Simulation summary

InGaZnO4 with an amorphous structure, H atom (of a hydroxyl; nearest O at 0.973 and 1.95 Å; its O has Zn at 2.02 Å (which has 5 O), Zn at 2.06 Å (5 O), In at 2.22 Å (6 O)) at interstitial H (charge -1; as a hydroxyl; nearest metals Zn at 2.4 Å, Zn at 2.5 Å, Ga at 2.5 Å, Ga at 2.5 Å and In at 2.8 Å) by HSE06 on r²SCAN geometries (remark: such values missed their lab check, which had only other elements; a learned potential made the glass; metals trap two of the electrons, and in HSE06 such forms are almost never as stable as charge +1) → ²H quadrupolar coupling constant (C_Q) 0.266 MHz, electric field gradient asymmetry parameter 0.04